Task: estimate the HSE06 hybrid DFT result for Ga2 La1 Y1 in P4/mmm.
Answer: stiffness matrix element C13 46.08 GPa, stiffness matrix element C33 96.17 GPa, stiffness matrix element C44 51.41 GPa, ν (Hill average) 0.255, aggregate compressional wave velocity V_P 4.214 km/s and S-wave velocity of the polycrystalline material 2.416 km/s

Task: estimate the DFT (PBEsol) result for Ba1 Hf1 Sb2 in R3̄m.
Answer: stiffness matrix element C13 44.89 GPa, stiffness matrix element C33 92.16 GPa, stiffness matrix element C44 45.70 GPa, ν (Hill average) 0.287, aggregate compressional wave velocity V_P 3.486 km/s and S-wave velocity of the polycrystalline material 1.907 km/s

Task: estimate the HISS result for F4 La2 Sr1 Te2 in I4/mmm.
Answer: stiffness matrix element C13 50.76 GPa, stiffness matrix element C33 97.36 GPa, stiffness matrix element C44 42.31 GPa, ν (Hill average) 0.265, aggregate compressional wave velocity V_P 4.561 km/s and S-wave velocity of the polycrystalline material 2.581 km/s

Task: estimate the rVV10 result for Ca3Bi2Se6 in R-3m.
Answer: stiffness matrix element C13 26.91 GPa, stiffness matrix element C33 57.47 GPa, stiffness matrix element C44 28.74 GPa and ν (Hill average) 0.246

Q: What does DFT (PBEsol) give for IrPt2Pd in P4/mmm?
A: The stiffness matrix element C13 is 236.7 GPa, the stiffness matrix element C33 is 360.1 GPa, the stiffness matrix element C44 is 120.7 GPa, the ν (Hill average) is 0.350, the aggregate compressional wave velocity V_P is 4.570 km/s and the S-wave velocity of the polycrystalline material is 2.198 km/s.

Q: What does DFT (PBEsol) give for Nb1 Pt2 Zn1 in P4/mmm?
A: The stiffness matrix element C13 is 169.7 GPa, the stiffness matrix element C33 is 361.0 GPa, the stiffness matrix element C44 is 35.40 GPa, the ν (Hill average) is 0.383, the aggregate compressional wave velocity V_P is 4.501 km/s and the S-wave velocity of the polycrystalline material is 1.960 km/s.

Task: estimate the DFT (PBEsol) result for Cu1 Sb1 Sn1 Te1 in R3m.
Answer: stiffness matrix element C13 30.90 GPa, stiffness matrix element C33 95.21 GPa, stiffness matrix element C44 16.83 GPa, ν (Hill average) 0.325, aggregate compressional wave velocity V_P 3.582 km/s and S-wave velocity of the polycrystalline material 1.822 km/s

Q: What does DFT (PBEsol) give for As2 B2 Ba1 O7 in R32?
A: The stiffness matrix element C13 is 55.45 GPa, the stiffness matrix element C33 is 103.4 GPa, the stiffness matrix element C44 is 25.04 GPa, the ν (Hill average) is 0.305, the aggregate compressional wave velocity V_P is 5.673 km/s and the S-wave velocity of the polycrystalline material is 3.003 km/s.